DFT results

- Se at the S site of monolayer GeS in its puckered, phosphorene-type phase (free-standing): dielectric-dependent range-separated hybrid r2SCAN (remark: the defect holds the carrier little better than the perfect sheet does; an unsure charge correction; such values missed their lab check) transition level above valence band (+2/+1) -0.40 eV, transition level below conduction band (+2/+1) 3.86 eV, transition level relative to the vacuum level (+2/+1) -6.54 eV, transition level above valence band (0/-2) 3.27 eV, transition level below conduction band (0/-2) 0.19 eV, transition level relative to the vacuum level (0/-2) -2.87 eV